{"formula": "Sn3GeO8", "sg": "Cm", "xc": "DFT-PBE", "mean distance between the Sn site and its first-shell neighbors [Å]": 2.058}
{"formula": "Sn₂CGe", "sg": "Cm, #8", "xc": "DFT-r2SCAN", "mean distance between the Sn site and its first-shell neighbors [Å]": 2.263}
{"formula": "Sn₅SSe₂Te₂", "sg": "Cm, #8", "xc": "DFT-PBEsol", "mean distance between the Sn site and its first-shell neighbors [Å]": 3.026}
{"formula": "CSn₃", "sg": "Pm, #6", "xc": "DFT-PBEsol", "mean distance between the Sn site and its first-shell neighbors [Å]": 2.713}
{"formula": "Sn₄S₂SeTe", "sg": "Pm, #6", "xc": "rev-vdW-DF2", "mean distance between the Sn site and its first-shell neighbors [Å]": 2.727}
{"formula": "GeSn6C", "sg": "Pm", "xc": "DFT-PBEsol", "mean distance between the Sn site and its first-shell neighbors [Å]": 2.706}
{"formula": "Sn₈S₃Se₃Te₂", "sg": "Pm, #6", "xc": "rev-vdW-DF2", "mean distance between the Sn site and its first-shell neighbors [Å]": 2.795}
{"formula": "Al₈C₃Sn₃", "sg": "C2/m, #12", "xc": "DFT-PBEsol", "mean distance between the Sn site and its first-shell neighbors [Å]": 2.755}
{"formula": "Pb3ZrSn2O9", "sg": "Cm", "xc": "DFT-PBEsol", "mean distance between the Sn site and its first-shell neighbors [Å]": 2.061}
{"formula": "tin carbide SnC", "sg": "Cm, #8", "xc": "DFT-PBE", "mean distance between the Sn site and its first-shell neighbors [Å]": 2.457}
{"formula": "CSn₉", "sg": "I4̄, #82", "xc": "DFT-r2SCAN", "remark": "doubtful: the result may have an error that comes from the set-up or the analysis", "mean distance between the Sn site and its first-shell neighbors [Å]": 2.738}
{"formula": "Sn₃N₂P₂", "sg": "P2₁/m, #11", "xc": "DFT-PBEsol", "mean distance between the Sn site and its first-shell neighbors [Å]": 2.133}
{"formula": "Sn₈S₂Se₅Te", "sg": "Pm, #6", "xc": "rev-vdW-DF2", "mean distance between the Sn site and its first-shell neighbors [Å]": 2.789}
{"formula": "SnSiO3", "sg": "Cm", "xc": "DFT-PBEsol", "remark": "doubtful: the result may have an error that comes from the set-up or the analysis", "mean distance between the Sn site and its first-shell neighbors [Å]": 2.398}
{"formula": "Sn₄SOSeTe", "sg": "Pm, #6", "xc": "rVV10", "mean distance between the Sn site and its first-shell neighbors [Å]": 2.680}
{"formula": "hafnium tin oxide HfSnO₄", "sg": "Cm, #8", "xc": "DFT-PBEsol", "mean distance between the Sn site and its first-shell neighbors [Å]": 2.064}
{"formula": "Sn₄STe₃", "sg": "Pm, #6", "xc": "DFT-PBEsol", "mean distance between the Sn site and its first-shell neighbors [Å]": 3.080}